Simulation summary

[harmonic transition-state theory on RPBE//rev-vdW-DF2] Al(C2H5)2(Cp)* ⟶ Al(C2H5)2* + (Cp)* on Al/Ir-terminated IrAl (110) (remark: an adsorbate's ring lies on the surface, and has nearly left its metal): log10 of the forward rate coefficient in s⁻¹ at 200 °C = 10.6, log10 of the forward rate coefficient in s⁻¹ at 300 °C = 11.4, log10 of the forward rate coefficient in s⁻¹ at 400 °C = 12.0
[harmonic transition-state theory on optB88-vdW//rev-vdW-DF2] reaction Al(N(CH3)2)3* → Al(N(CH3)2)2* + N(CH3)2* on Al/Sc-terminated Al3Sc(111) precovered with 2.0 Me-amd per nm², 2.03 nm² cell, Me-amd: N,N'-dimethylacetamidinate (remark: the same calculation in rev-vdW-DF2 missed its lab check on clean surfaces' barriers; may be too fast, as any rise to the separated fragments isn't counted): log10 of the forward rate coefficient in s⁻¹ at 200 °C = 5.3, log10 of the forward rate coefficient in s⁻¹ at 300 °C = 6.7, log10 of the forward rate coefficient in s⁻¹ at 400 °C = 7.6, log10 γ (reaction probability per gas-phase collision with the surface, no blocking by the layer, 300 °C) = 0.0
[harmonic transition-state theory on optB88-vdW//rev-vdW-DF2] reaction HI* → H* + I* on Ru(0001) precovered with 0.6 cymene per nm², 1.59 nm² cell, cymene: p-cymene (remark: the same calculation in rev-vdW-DF2 missed its lab check on clean surfaces' barriers; an adsorbed state may be short-lived; the path may rise further; only an estimate, as no saddle converged): log10 of the forward rate coefficient in s⁻¹ at 200 °C = 11.1, log10 of the forward rate coefficient in s⁻¹ at 300 °C = 11.4, log10 of the forward rate coefficient in s⁻¹ at 400 °C = 11.7
[harmonic transition-state theory on RPBE//rev-vdW-DF2] reaction Ni(CH2CHCH2)(Cp)* → Ni(cyclo[CCHCHCHCH])(CH2CHCH2)* + H* on Si-terminated NiSi2(111) precovered with 7.8 Cl per nm², supercell area of 1.15 nm² (remark: the surface itself rearranges; the layer rearranges into a higher form than its reference, and a lower one may exist; a lower path may have been missed; may be too fast, as any rise to the separated fragments isn't counted): log10 of the forward rate coefficient in s⁻¹ at 200 °C = -25.4, log10 of the forward rate coefficient in s⁻¹ at 300 °C = -19.0, log10 of the forward rate coefficient in s⁻¹ at 400 °C = -14.5, log10 γ (reaction probability per gas-phase collision with the surface, no blocking by the layer, 300 °C) = -36.3
[harmonic transition-state theory on rev-vdW-DF2] Langmuir–Hinshelwood step TaBr4(ad) + Al(CH3CH(CH2)CH3)3Br(ad) → Ta(CH3CH(CH2)CH3)Br4(ad) + Al(CH3CH(CH2)CH3)2Br(ad) on Al-terminated Al3Ta(110) (remark: this method missed its lab check on barriers; a much lower path may exist): log10 of the site-normalized forward rate constant in s⁻¹ at unit coverages, 200 °C = -7.4, log10 of the site-normalized forward rate constant in s⁻¹ at unit coverages, 300 °C = -4.1, log10 of the site-normalized forward rate constant in s⁻¹ at unit coverages, 400 °C = -1.7, log10 of the reverse rate coefficient in s⁻¹ per surface site at 300 °C, for unit coverages of the reacting species = 3.0
[harmonic transition-state theory on rev-vdW-DF2] reaction Rh(C2H4)2(Cp)* → Rh(cyclo[CCHCHCHCH])(C2H4)2* + H* on Rh(211) precovered with 11.2 H per nm², supercell area of 1.78 nm² (remark: this method missed its lab check on clean surfaces' barriers; an adsorbate's ring lies on the surface, and has nearly left its metal; an adsorbed state may be short-lived; may be too fast, as any rise to the separated fragments isn't counted): log10 of the forward rate coefficient in s⁻¹ at 200 °C = 6.4, log10 of the forward rate coefficient in s⁻¹ at 300 °C = 7.5, log10 of the forward rate coefficient in s⁻¹ at 400 °C = 8.3
[harmonic transition-state theory on optB88-vdW//rev-vdW-DF2] the reaction Al(N(CH3)2)2(iPr-amd)* → Al(N(CH3)2)(iPr-amd)* + N(CH3)2* on Al/Cu-terminated η2-CuAl(001) (axes b < c < a), iPr-amd: N,N'-diisopropylacetamidinate (remark: the same calculation in rev-vdW-DF2 missed its lab check on barriers): log10 of the forward rate coefficient in s⁻¹ at 200 °C = 8.8, log10 of the forward rate coefficient in s⁻¹ at 300 °C = 9.5, log10 of the forward rate coefficient in s⁻¹ at 400 °C = 10.0, log10 of the reverse rate coefficient in s⁻¹ per surface site at 300 °C, for unit coverages of the reacting species = 7.8, log10 of the reaction probability per gas-surface collision at 300 °C = 0.0
[harmonic transition-state theory on optB88-vdW//rev-vdW-DF2] Ta(CH3)2(NH2)Cl2_ad + H_ad → Ta(CH3)(NH2)Cl2_ad + CH4_ad on TaN(10-11) (ε phase, N-terminated) (remark: the same calculation in rev-vdW-DF2 missed its lab check on barriers; a bond is so stretched that an adsorbate may be little more than its pieces; the barrier may be far too high, as the path may not begin at the reactant's lowest pose): log10 of the site-normalized forward rate constant in s⁻¹ at unit coverages, 200 °C = -3.4, log10 of the site-normalized forward rate constant in s⁻¹ at unit coverages, 300 °C = -0.4, log10 of the site-normalized forward rate constant in s⁻¹ at unit coverages, 400 °C = 1.7